First-principles data

InGaAl2N4 (Cm, #8), +1.6% biaxial strain in the (001) plane by GGA-PBE => energy difference ΔE with respect to the unstrained lattice 5.417 meV atom⁻¹, average in-plane stress (tensile positive) 4.671 GPa
Sc3TaO7 (C222_1, #20) by mBJ (remark: doubtful) => direction-averaged hole mass m_h (harmonic mean) 2.671 m0